Calculated properties

MgBeGeSiN₄ (#7) by r²SCAN -> static dielectric constant κ 9
Li₅Nb₅WO₁₈ (#143) by r2SCANh -> static dielectric constant κ 79